Computed values

InGaZnO4 [P2/m], F on O's site next to interstitial F, Ga and Zn ordered in rows, charge +2, spin 1, on the O site with 2 Ga and 2 Zn at a mean 1.99 Å, about C1 symmetry, nucleus: O with 1 Ga at 1.94 Å and 2 Zn at 2.05 Å, with the most spin by DD-PBE0 on HSE06 geometries (remark: the defect's images may have set the spin's place) → a_iso(¹⁷O) -26.0 MHz, b(¹⁷O) in A∥ = a + 2b -59.3 MHz, ¹⁷O CQ -11.7 MHz, Voronoi spin population of the atom 0.766 electrons
monoclinic ZrO2 [P21/c], interstitial C atom, charge +1, spin 1/2, about C1 symmetry, nucleus: O with 1 C at 1.40 Å and 3 Zr at 2.19 to 2.41 Å, 1.4 Å from the atom with the most spin by DD-PBE0 on HSE06 geometries (remark: this charge is never the stable one) → a_iso(¹⁷O) -16.0 MHz, b(¹⁷O) in A∥ = a + 2b -15.4 MHz, ¹⁷O CQ -6.86 MHz, Voronoi spin population of the atom 0.093 electrons
ordered Hf0.5Zr0.5O2 [Pc], interstitial H atom, polar orthorhombic phase, Hf and Zr in alternate (001) planes, charge 0, spin 1/2, about C1 symmetry, nucleus: O with 1 H at 1.01 Å, 2 Hf at 2.14 to 2.31 Å and 1 Zr at 2.27 Å, 3.39 Å from the atom with the most spin by PBEsol on HSE06 geometries (remark: this charge is never the stable one) → a_iso(¹⁷O) -75.5 MHz, b(¹⁷O) in A∥ = a + 2b -9.36 MHz, ¹⁷O CQ -5.53 MHz, Voronoi spin population of the atom 0.060 electrons
monoclinic HfO2 [P21/c], Cu at the Hf position, charge -2, spin 1/2, about C1 symmetry, nucleus: O with 1 Cu at 2.11 Å and 3 Hf at 2.12 to 2.22 Å, 2.11 Å from the atom with the most spin by r²SCAN on HSE06 geometries (remark: in a test radical the isotropic part was over 25% off the all-electron value) → a_iso(¹⁷O) -45.5 MHz, b(¹⁷O) in A∥ = a + 2b -14.0 MHz
wurtzite ZnO, pair made of Li at the Zn position and a vacancy on the Zn sublattice, charge -2, spin 1/2, about C1 symmetry, nucleus: O with 4 Zn at 1.97 to 1.99 Å, 3.01 Å from the atom with the most spin by PBEsol on HSE06 geometries → a_iso(¹⁷O) -1.16 MHz, b(¹⁷O) in A∥ = a + 2b -6.20 MHz, ¹⁷O CQ 0.27 MHz, Voronoi spin population of the atom 0.036 electrons
α-quartz SiO2, Al at the Si position, charge +1, spin 1, about C2 symmetry, nucleus: O with 1 Si at 1.69 Å and 1 Al at 1.80 Å, with the most spin, mean of 2 alike by DD-PBE0 on HSE06 geometries (remark: HSE06, which gave the structure, may spread the hole too far) → a_iso(¹⁷O) -30.8 MHz, b(¹⁷O) in A∥ = a + 2b -65.6 MHz, ¹⁷O CQ -14.6 MHz, Voronoi spin population of the atom 0.871 electrons
rutile TiO2 [P42/mnm], interstitial H atom, charge 0, spin 1/2, about C1 symmetry, nucleus: O with 3 Ti at 1.89 to 2.05 Å, 2.05 Å from the atom with the most spin by r²SCAN on HSE06 geometries (remark: in a test radical the isotropic part was over 25% off the all-electron value) → a_iso(¹⁷O) 1.14 MHz, b(¹⁷O) in A∥ = a + 2b -1.19 MHz
periclase (MgO), pair made of a vacancy on the Mg sublattice and a vacancy on the O sublattice, charge -1, spin 1/2, about C4v symmetry, nucleus: O with 5 Mg at 1.99 to 2.06 Å, 4.81 Å from the atom with the most spin, mean of 4 alike by HSE06 → a_iso(¹⁷O) -8.03 MHz, b(¹⁷O) in A∥ = a + 2b -1.61 MHz, ¹⁷O CQ 1.30 MHz, asymmetry of the EFG tensor 0.29, Voronoi spin population of the atom 0.013 electrons, net s-electron spin within the atom's projector augmented-wave sphere 0.001 electrons
alpha-Al2O3 [R-3c], vacancy on the Al sublattice, charge -1, spin 1, about C1 symmetry, nucleus: O with 3 Al at 1.87 to 1.94 Å, with the most spin, mean of 2 alike by DD-PBE0 on HSE06 geometries → a_iso(¹⁷O) -29.2 MHz, b(¹⁷O) in A∥ = a + 2b -63.9 MHz, ¹⁷O CQ -13.9 MHz, Voronoi spin population of the atom 0.827 electrons
bixbyite In2O3 [Ia-3], Ga on In's site next to a vacancy of In, charge 0, spin 1/2, on the In site with 6 O at a mean 2.19 Å and the In site with 6 O at a mean 2.19 Å, about C1 symmetry, nucleus: O with 1 O at 1.31 Å and 2 In at 2.45 to 2.49 Å, with the most spin by PBEsol on HSE06 geometries → a_iso(¹⁷O) -26.8 MHz, b(¹⁷O) in A∥ = a + 2b -77.2 MHz, Voronoi spin population of the atom 0.459 electrons
antiferrodistortive SrTiO3, pair made of a vacancy on the Sr sublattice and an interstitial H atom, charge 0, spin 1/2, about C1 symmetry, nucleus: O with 2 Ti at 1.88 to 1.98 Å and 3 Sr at 2.70 to 2.78 Å, 2.76 Å from the atom with the most spin by DD-PBE0 on HSE06 geometries (remark: this charge is never the stable one; some of the distortion may be the host's own) → a_iso(¹⁷O) -5.91 MHz, b(¹⁷O) in A∥ = a + 2b -8.02 MHz, Voronoi spin population of the atom 0.047 electrons
β-Ga2O3, pair made of Al at the Ga position and an O interstitial, charge +1, spin 1/2, on the Ga site with 6 O at a mean 2.00 Å, about C1 symmetry, nucleus: O with 3 Ga at 1.79 to 1.92 Å, 3.55 Å from the atom with the most spin by DD-PBE0 on HSE06 geometries → a_iso(¹⁷O) -2.45 MHz, b(¹⁷O) in A∥ = a + 2b -2.50 MHz, ¹⁷O CQ 6.78 MHz, Voronoi spin population of the atom 0.012 electrons
4H-SiC, pair made of B at the Si position and O at the C position, 4H polytype, charge 0, spin 1/2, on the hexagonal site of C and the quasi-cubic site of Si, about Cs symmetry, nucleus: O with 3 Si at 1.83 to 1.85 Å, part of the defect, 2.79 Å from the atom with the most spin by PBEsol on HSE06 geometries → a_iso(¹⁷O) -105 MHz, b(¹⁷O) in A∥ = a + 2b -1.08 MHz, ¹⁷O CQ 6.09 MHz, Voronoi spin population of the atom 0.029 electrons
hexagonal La2O3 [P-3m1], vacancy on the O sublattice, charge +1, spin 1/2, on the O site with 6 La at a mean 2.73 Å, about D3d symmetry, nucleus: O with 4 La at 2.36 to 2.48 Å, 2.36 Å from the atom with the most spin, mean of 6 alike by HSE06 → a_iso(¹⁷O) -2.50 MHz, b(¹⁷O) in A∥ = a + 2b -0.94 MHz, ¹⁷O CQ -0.81 MHz, asymmetry of the EFG tensor 0.31, Voronoi spin population of the atom 0.035 electrons, PAW-sphere p spin population of the atom 0.003 electrons
alpha-quartz GeO2 [P3121], vacancy of O next to a vacancy of O, charge +1, spin 1/2, about C1 symmetry, nucleus: O with 2 Ge at 1.73 to 1.76 Å, 3.47 Å from the atom with the most spin by DD-PBE0 on HSE06 geometries (remark: this charge is never the stable one) → a_iso(¹⁷O) -27.6 MHz, b(¹⁷O) in A∥ = a + 2b -7.41 MHz, ¹⁷O CQ -7.37 MHz, Voronoi spin population of the atom 0.043 electrons
Si2N2O [Cmc21], Sb on Si's site, charge 0, spin 1/2, about C1 symmetry, nucleus: O with 1 Si at 1.64 Å and 1 Sb at 1.98 Å, 1.98 Å from the atom with the most spin by PBEsol on HSE06 geometries → a_iso(¹⁷O) -99.8 MHz, b(¹⁷O) in A∥ = a + 2b -35.2 MHz, ¹⁷O CQ 4.09 MHz, Voronoi spin population of the atom 0.216 electrons